DFT results

r2SCAN meta-GGA predicts that Ge2Sn (C2/m, #12) has a net spin moment of 0.00 μB per atom.
r²SCAN+U gives Ni2O4Ti (Cmmm, #65) a net spin moment of 0.00 μB per atom.
r²SCAN+rVV10 gives 2H-GeSi a net spin moment of 0.00 μB per atom.
r2SCAN meta-GGA gives Ba3ScInN4 (P21/m) a net spin moment of 0.00 μB per atom.